DFT results

Formula, Space group, Case, Method, Remark, Result, experiment
Pt5PbP, P4/mmm, -, GGA-PBEsol, -, electronic DOS in a window of about ±0.2 eV centered on the Fermi energy 0.354 states/eV per atom; G_VRH 24.34 GPa; Hill Young's modulus EH 70.18 GPa; elastic constant C11 270.6 GPa; elastic constant C12 224.6 GPa; elastic constant C13 136.6 GPa, -
Ti2Ag3Al3, Pmmm, -, DFT-LDA, -, electronic DOS in a window of about ±0.2 eV centered on the Fermi energy 0.761 states/eV per atom, -
La4PTe3, Cmmm, -, r²SCAN, -, electronic DOS in a window of about ±0.2 eV centered on the Fermi energy 0.481 states/eV per atom, -
Mn2C, I4/mcm, -, r²SCAN, doubtful, electronic DOS in a window of about ±0.2 eV centered on the Fermi energy 0.560 states/eV per atom, -
Sn3SeTe5, P3m1, -, HSE06+D3(BJ), -, electronic DOS in a window of about ±0.2 eV centered on the Fermi energy 0.437 states/eV per atom, -
TiRh4Zn2Ge, P4/mmm, +1% (001) biaxial strain, HSE, -, electronic DOS in a window of about ±0.2 eV centered on the Fermi energy 0.225 states/eV per atom; E(ε) − E(0) 2.582 meV/atom; avg. in-plane stress (+ = tension) 2.893 GPa, -
D03-ordered Fe3Al, -, [110] axis strained uniaxially by -0.75%, r²SCAN, "doubtful: the cells may differ in a second way, such as a distortion that only some of them made, so their differences needn't come from the stated change", electronic DOS in a window of about ±0.2 eV centered on the Fermi energy 0.609 states/eV per atom; Fermi-surface average of vF 3.982 10⁵ m/s; spin polarisation of the electronic states near the Fermi level -43.47 %; maximum site-projected spin moment 2.656 μB; orbital magnetic moment of the most magnetic element 0.049 μB; E(ε) − E(0) -9.347 meV/atom, "unstrained Fe3Al (Fm-3m): ordered moment = 2.14 μB (for Fe, Fe I site)"
Hf2Ni3CuAl2, P3m1, 9 GPa, GGA-PBEsol, -, electronic DOS in a window of about ±0.2 eV centered on the Fermi energy 0.459 states/eV per atom, -